DFT results

Within r²SCAN, Al1 Gd3 Mg1 S7 (No. 173) (at 300 K) is found to have a wavenumber below which vibrational modes carry 50% of the heat current of 36 1/cm and a wavenumber below which vibrational modes carry 90% of the heat current of 117 1/cm.